Computed values

[r2SCAN+rVV10 with HSE06 band edges] cubic RbF (100) on top of cubic PbTiO3 (100), lattice match 2: valence offset (film less substrate) = -3.09 eV, conduction offset (film less substrate) = 1.95 eV
[r2SCAN+rVV10 with HSE06 band edges] cubic SrF2 (111) on top of rock-salt MgO (100): valence offset (film less substrate) = -3.34 eV, conduction offset (film less substrate) = -0.966 eV
[r2SCAN+rVV10 with HSE06 band edges] Fm-3m Li2S(111) on I-42d AgInS2(101), fit 2: valence offset (film less substrate) = -0.710 eV, conduction offset (film less substrate) = 2.16 eV
[r2SCAN+rVV10 with HSE06 band edges] cubic NaCl (100) on top of cubic BaF2 (111): valence offset (film less substrate) = 1.80 eV, conduction offset (film less substrate) = -0.351 eV
[r2SCAN+rVV10 with HSE06 band edges] cubic SrS (100) on top of chalcopyrite CuInTe2 (110): valence offset (film less substrate) = -1.48 eV, conduction offset (film less substrate) = 1.10 eV
[r2SCAN+rVV10 with HSE06 band edges] PbFCl-type NdOCl (001) on top of tetragonal BaO2 (110) (remark: 4f levels left out): valence offset (film less substrate) = -3.19 eV, conduction offset (film less substrate) = -1.11 eV
[r2SCAN+rVV10 with HSE06 band edges] cubic SrCl2 (111) on top of hexagonal perovskite Ba5Nb4O15 (0001): valence offset (film less substrate) = -1.78 eV, conduction offset (film less substrate) = 0.768 eV
[r2SCAN+rVV10 with HSE06 band edges] P3121 GeO2(10-10) on P3121 AlPO4(10-10): valence offset (film less substrate) = -0.337 eV, conduction offset (film less substrate) = -2.75 eV
[r2SCAN+rVV10 with HSE06 band edges] F-43m InAs(110) on Ia-3d Y3Al5O12(110): valence offset (film less substrate) = 3.16 eV, conduction offset (film less substrate) = -2.79 eV
[r2SCAN+rVV10 with HSE06 band edges] tetragonal LaOBr (001) on top of 2H-AgAlO2 (10-10): valence offset (film less substrate) = -1.26 eV, conduction offset (film less substrate) = 0.884 eV
[r2SCAN+rVV10 with HSE06 band edges] cubic BaS (100) on top of hexagonal BN (0001): valence offset (film less substrate) = 1.94 eV, conduction offset (film less substrate) = -0.517 eV
[r2SCAN+rVV10 with HSE06 band edges] cubic NaCl (100) on top of tetragonal AgGaSe2 (110): valence offset (film less substrate) = -2.29 eV, conduction offset (film less substrate) = 3.01 eV
[r2SCAN+rVV10 with HSE06 band edges] P-3m1 La2O2S(01-11) on F-43m CdTe(110): valence offset (film less substrate) = -1.38 eV, conduction offset (film less substrate) = 1.41 eV
[r2SCAN+rVV10 with HSE06 band edges] cubic LiCl (100) on top of tetragonal MnF2 (100), lattice match 2: valence offset (film less substrate) = -0.957 eV, conduction offset (film less substrate) = 2.12 eV
[r2SCAN+rVV10 with HSE06 band edges] cubic KCl (100) on top of SnSe (010) (Cmcm): valence offset (film less substrate) = -3.02 eV, conduction offset (film less substrate) = 3.09 eV
[r2SCAN+rVV10 with HSE06 band edges] monoclinic InNbO4 (010) on top of monoclinic Te2O5 (001): valence offset (film less substrate) = 0.203 eV, conduction offset (film less substrate) = 1.74 eV